Calculated properties

- amorphous SiO2 with 4.1×10¹⁴ OH/cm², tetrakis(ethylmethylamido)hafnium adsorbed on a full inhibitor layer of bis(dimethylamino)dimethylsilane (bound by SiMe2(NMe2)2 + H* → SiC4H12N* + C2H7N; 2.1 per nm²), less one molecule per cell,, 1.45 nm² cell: HSE06-D3(BJ)//r2SCAN+rVV10 (remark: not checked against measurements; one patch of a glass that a learned potential made; the reference layer relaxed to a lower form; the slab has a lower form) molecular adsorption energy (negative if bound) -1.01 eV
- F-transfer step from adsorbed BHF to the W(110) surface, BHF* → BH* + F*: RPBE//rev-vdW-DF2 activation barrier from the adsorbed reactant 1.19 eV
- GaAs (110) surface, otherwise clean, reaction PH3(g) + CH3* → PH2* + CH4(g) (exchange with a surface group; the molecule's H atom bonds to the surface group's C atom, and the rest of the molecule stays on the surface) at a surface Ga atom, a neighbouring As bears H, 1.35 nm² cell: HSE06-D3(BJ)//r2SCAN+rVV10 (remark: not checked against measurements) activation barrier (from the adsorbed state) 1.23 eV, transition-state energy (relative to the separated reactants) 0.18 eV, reverse barrier (from the adsorbed products) 1.24 eV
- bare RuAl (110) substrate, surface Al atom (bonded to 6 Ru and 3 Al, and to 2 O and Ru of the adsorbate; 0.1 Å below the adsorbate-free surface's top heavy atom; one of 2 alike) beside intact adsorbed RuO4, coverage 1.00 per nm²: r2SCAN on r2SCAN+rVV10 geometries (remark: partly dissociated, with a bond stretched by over 18%; at best metastable, as a reacted form is lower) Bader charge of Al (ground state) 2.14 e, Bader charge of Al (with the core hole, counting its charge) 1.26 e
- reaction Al(C2H5)(Cp)* → Al(C2H5)* + (Cp)* on Al/Rh-terminated RhAl(110): RPBE//rev-vdW-DF2 (remark: this method puts whole depositions too far uphill) reaction energy (each species adsorbed separately) -0.19 eV
- gas-phase abstraction MoH2Cp2 + OH → MoHCp2 + H2O: PW6B95-D3(BJ)//ωB97X-D3(BJ) (remark: the same calculation in ωB97M-V missed its lab check on activation energies) activation enthalpy at 298 K (from separated reactants, doublet path) -29.6 kJ/mol
- gas-phase dissociative ionization e⁻ + AlH2(OtBu) → AlH2 + OtBu⁺ (rearranged) + 2 e⁻: CCSD(T)//ωB97X-D3(BJ) (remark: not checked against measurements) thermochemical threshold energy at 0 K 11.03 eV
- free-standing Hf0.5Zr0.5O2 slab (parent phase: monoclinic P21/c, orientation: (010), cation layers: 6), Hf and Zr in alternate planes, with 1 NH3 taken up on each face per 27 Å² cell: HSE06 on r2SCAN+rVV10 geometries (remark: not checked against measurements) surface energy (mean of both faces, relative to the crystal and free NH3 at 0 K) 1.0 J/m², energy relative to the bulk monoclinic (P21/c) phase and free NH3 at 0 K 276.9 meV per cation, energy change from the bare film (per NH3 taken up, negative if favorable) -0.585 eV